Computed values

Sr<sub>4</sub>N<sub>4</sub>ClF [No. 5] by r²SCAN -> volume 18.9 Å^3/atom